Computed values

Cs2CdCl2F2 in I4/mmm was studied in SevenNet-l3i5 (machine-learned potential), where its elastic stiffness constant C<sub>11</sub> equals 32.29 GPa, its elastic stiffness constant C<sub>12</sub> equals 4.97 GPa, its elastic stiffness constant C<sub>13</sub> equals 14.63 GPa, its elastic stiffness constant C<sub>33</sub> equals 46.88 GPa, its elastic stiffness constant C<sub>44</sub> equals -1.84 GPa and its maximum phonon frequency at Γ (simulation cell) equals 336.6 cm-1.

ordered Ge<sub>2.5</sub>Si<sub>0.5</sub>N<sub>4</sub> in F-43m, No. 216 was studied in HSE06+D3(BJ), where its computed largest eigenvalue gap in the neighborhood of the Fermi level equals 3.256 eV and its computed energy gap between occupied and unoccupied states equals 3.256 eV.

Within r2SCAN, the (11-20) surface of SrZn<sub>2</sub>N<sub>2</sub> in P-3m1, No. 164 (5.4 Å film) is found to have an E<sub>vac</sub> − E<sub>VBM</sub> of 3.41 eV.

Within vdW-DF-C09, WVS4 in P-6m2 is found to have a N(E) within ~0.4 eV of E<sub>F</sub> of 0.334 states/eV per atom, an electron spin polarization in an energy window around E<sub>F</sub> of -13.77 % and a largest local spin magnetic moment μ<sub>spin</sub> of 0.551 Bohr magnetons.

WGeSi in I4mm was studied in PBEsol, where its N(E) within ~0.4 eV of E<sub>F</sub> equals 0.196 states/eV per atom.

Within PET-OMat-S (machine-learned potential), K<sub>5</sub>Sr<sub>2</sub>Bi<sub>3</sub> in I4/mmm, No. 139 (remark: without LO-TO splitting) is found to have a maximum zone-center phonon frequency (no LO-TO splitting) of 121 cm-1.

A neutral F interstitial in rutile TiO2 in P42/mnm (24-atom cell, Ti-rich) was studied in LDA (remark: doubtful: it includes the strain energy of another functional's geometry), where its formation energy equals 0.57 eV.

The (1 0 0) surface of theta-alumina (17.0 Å film) was studied in LDA, where its mean nearest-neighbor separation equals 1.778 angstrom, its film thickness measured between the outermost atomic centers equals 15.22 angstrom and its minimum atomic pair distance r<sub>min</sub> equals 1.741 angstrom.

Within rev-vdW-DF2, iron oxychloride in Pmmn, No. 59 (remark: not the ground state) is found to have a net magnetization of 1.30 Bohr magnetons per atom.

ThRhAl in P-62m, No. 189 was studied in PBEsol, where its B<sub>0</sub> equals 128 GPa.

A neutral Ca-on-Sb antisite in CaMn2Sb2 in P-3m1 (under -2.4% of biaxial strain in the (0001) plane (on the ordered crystal's own axes), 30-atom cell) was studied in LDA, where its net spin magnetic moment per cell equals 0.135 Bohr magnetons and its largest local spin magnetic moment μ<sub>spin</sub> equals 3.817 Bohr magnetons.

Ba<sub>3</sub>SrHg<sub>2</sub>Bi<sub>4</sub> in Cm, No. 8 was studied in PBE, where its N(E) within ~0.4 eV of E<sub>F</sub> equals 0.237 states/eV per atom.

Within r2SCAN, Sc<sub>2</sub>AlGaO<sub>6</sub> in R3, No. 146 is found to have a computed band-gap energy of 4.95 eV.

Within rev-vdW-DF2, an isolated sheet of CuFeCl<sub>4</sub> in C2/m, No. 12 (2 layers) is found to have a N(E) within ~0.2 eV of E<sub>F</sub> of 0.609 states/eV per atom, an electron spin polarization in an energy window around E<sub>F</sub> of -94.85 % and a largest local spin magnetic moment μ<sub>spin</sub> of 3.666 Bohr magnetons.

Within PBEsol, a film with its surfaces parallel to the (110) planes of iron platinum (about 8 Å thick) is found to have a workfunction of 5.09 eV.

Si3Ge3N8 in C2 was studied in PBEsol, where its G<sub>H</sub> equals 121.2 GPa, its Young's modulus (Voigt–Reuss–Hill average) equals 309.0 GPa, its maximum phonon frequency at Γ (simulation cell) equals 911.2 cm-1 and its excess enthalpy over a mechanical mixture of I-43d Ge<sub>3</sub>N<sub>4</sub> and I-43d Si<sub>3</sub>N<sub>4</sub> equals 1.131 meV atom⁻¹.

Bromine-site tellurium (Te<sub>Br</sub>) in CdI2-type magnesium bromide (under -0.5% of biaxial strain in the (0001) plane, 1 in 18) was studied in LDA, where its net spin magnetic moment per cell equals 0.999 Bohr magnetons and its largest local spin magnetic moment μ<sub>spin</sub> equals 0.367 Bohr magnetons.

Within RPBE, a neutral missing silicon atom (v<sub>Si</sub>) (site 2 of 8) in ordered Ge<sub>0.2</sub>Si<sub>0.8</sub> in R3m, No. 160 (40-atom cell, Ge-rich) (remark: doubtful: it includes the strain energy of another functional's geometry) is found to have a formation energy of 3.03 eV.

Within PBE+D3, the (11-20) surface of delafossite copper indium oxide in R-3m, No. 166 (6.7 Å film) is found to have an EA of 4.57 eV.

BiAsO4 in I41/a was studied in PBEsol, where its computed largest eigenvalue gap in the neighborhood of the Fermi level equals 2.786 eV and its computed energy gap between occupied and unoccupied states equals 2.786 eV.

The (010) surface of Pt2NiCd in C2/m (8.3 Å film) was studied in LDA, where its surface energy σ equals 2.12 J m⁻².

Antimony-site selenium (Se<sub>Sb</sub>) (site 1 of 4) in Al<sub>3</sub>AsSb<sub>2</sub> in P3m1, No. 156 (1 in 12) was studied in r2SCAN, where its computed largest eigenvalue gap in the neighborhood of the Fermi level equals 0.776 eV and its computed energy gap between occupied and unoccupied states equals 0.000 eV.

Within PBEsol, ScSiGeNbO<sub>8</sub> in I-4m2, No. 119 is found to have an elastic stiffness constant C<sub>33</sub> of 444.9 GPa, an elastic stiffness constant C<sub>44</sub> of 93.87 GPa, a maximum phonon frequency at Γ (simulation cell) of 1004 cm-1, an excess enthalpy over a mechanical mixture of I-4m2 ScSi<sub>2</sub>NbO<sub>8</sub> and I-4m2 ScGe<sub>2</sub>NbO<sub>8</sub> of 5.275 meV atom⁻¹, a Hill-averaged Poisson ratio of 0.309 and an aggregate compressional wave velocity V<sub>P</sub> of 8.494 km/s.

Within r2SCAN+SOC, phosphorus-site sulfur (S<sub>P</sub>) (4-fold site) in tungsten diphosphide in Cmc2<sub>1</sub>, No. 36 (1 in 24) is found to have a N(E) within ~0.4 eV of E<sub>F</sub> of 0.158 states/eV per atom.

The (11-20) surface of Mn<sub>2</sub>SbBi in P-6m2, No. 187 (6.3 Å film) was studied in PBE, where its N(E) within ~0.2 eV of E<sub>F</sub> equals 0.521 states/eV per atom, its electron spin polarization in an energy window around E<sub>F</sub> equals -4.38 % and its largest local spin magnetic moment μ<sub>spin</sub> equals 3.599 Bohr magnetons.

The (0 1 0) surface of SnSi<sub>5</sub> in Imm2, No. 44 (11.9 Å film, hydrogen-capped) was studied in HSE06@PBE, where its computed min. direct gap equals 1.233 eV.

PdNi in Pmmn was studied in PBE, where its wavenumber of the lowest-lying optical phonon at the Brillouin zone centre (negative if imaginary) equals 110.5 cm-1.

Within r2SCAN, the (11-20) surface of ordered In<sub>0.5</sub>Ga<sub>0.5</sub>As in P3m1, No. 156 (8.3 Å film) is found to have a surface energy σ of 0.49 J m⁻².

Within LDA, the (010) surface of TiMo in Cmmm (9.3 Å film) is found to have a N(E) within ~0.2 eV of E<sub>F</sub> of 1.058 states/eV per atom.

An isolated sheet of ordered GaSe<sub>0.75</sub>S<sub>0.25</sub> in Cm, No. 8 (4 layers) was studied in rVV10, where its m<sub>e</sub>* equals 0.13 m0.

Within PET-MAD-S 1.6 (machine-learned potential), D0c Pt<sub>3</sub>Al is found to have a V/N of 14.8 A^3/atom.

Within PBE+D4, the (11-20) surface of silver subfluoride in P-3m1, No. 164 (5.8 Å film) is found to have a surface energy σ of 0.96 J m⁻².